First-principles data

1. Al₆RuFe (space group Pmn2₁, #31): DFT (PBEsol) formation energy -0.39 eV/atom
2. TiBi2 (space group Fddd): OFR2 (remark: doubtful: it includes the strain energy of another functional's geometry) formation energy -0.18 eV/atom
3. ordered ZrSe₁.₅Te₀.₅ (space group Cm, #8): r²SCAN+D3(BJ) formation energy -1.44 eV/atom
4. CaCO₃ (space group P-1, #2): DFT (PBEsol) formation energy -2.34 eV/atom [experimental value: CaCO3 (R-3c): formation enthalpy = -1207.6 kJ/mol (298 K)]
5. ordered MgZn₀.₂₅Cd₀.₇₅LaIn (space group P-43m, #215): DFT (PBEsol) formation energy -0.40 eV/atom
6. Sc₂CaO₄ (space group Cmcm, #63): DFT (PBEsol) formation energy -3.47 eV/atom
7. Zn₂AuLaGe (space group I4mm, #107): r²SCAN+SOC formation energy -0.66 eV/atom
8. Rb2SiH5F (space group I4mm): HSE06 hybrid DFT formation energy -0.73 eV/atom
9. Ba2Ca2Ag4Te3SF4 (space group I4mm): DFT (PBEsol) formation energy -1.93 eV/atom
10. Pt2Pd6AsP (space group Cm): PET-MAD-S 1.6 (machine-learned potential) formation energy -0.33 eV/atom
11. ZrHfCN (space group P3m1, #156): SG4 (remark: doubtful: it includes the strain energy of another functional's geometry) formation energy -1.46 eV/atom
12. IrCdRbCl₆ (space group P312, #149): MACE-MPA-0+D3(BJ) (machine-learned potential) formation energy -1.22 eV/atom
13. Cu₂Co₂AlTa (space group Imm2, #44): HSE06 hybrid DFT (remark: doubtful: it includes the strain energy of another functional's geometry) formation energy 0.18 eV/atom
14. Sn₂GeS₂Se₄ (space group C2/m, #12): DFT-LDA (remark: doubtful: it includes the strain energy of another functional's geometry) formation energy -0.30 eV/atom
15. Ni₂ZrSi₂ (space group P4/nmm, #129): r²SCAN+rVV10 (remark: doubtful: it includes the strain energy of another functional's geometry) formation energy -0.85 eV/atom
16. Sn₂FeMn₃F₁₂ (space group C2, #5): r2SCAN meta-GGA formation energy -2.58 eV/atom
17. Cu₂SiTe₃ (space group Cc, #9): HSE06 hybrid DFT formation energy -0.20 eV/atom
18. Hf2TiSnS8 (space group P2/m): SevenNet-l3i5 (machine-learned potential) (remark: doubtful: it includes the strain energy of another functional's geometry) formation energy -1.18 eV/atom
19. Ba2PdSe (space group R-3m): HSE06 hybrid DFT formation energy -1.40 eV/atom
20. Zr₂Au₃AgK₄S₈ (space group C2, #5): DFT (PBEsol) formation energy -0.98 eV/atom
21. IrBaS₂ (space group Cmcm, #63): DFT (PBEsol) formation energy -1.14 eV/atom
22. ZnSc₄N₃ (space group P6₃/mmc, #194): SOGGA11 (remark: doubtful: it includes the strain energy of another functional's geometry) formation energy -1.42 eV/atom
23. NiCo₂Al₁₂ (space group C2/m, #12): r²SCAN-L (remark: doubtful: it includes the strain energy of another functional's geometry) formation energy -0.19 eV/atom
24. ordered Cs₀.₅Rb₁.₅CdSnTe₄ (space group P222, #16): r2SCAN meta-GGA formation energy -0.81 eV/atom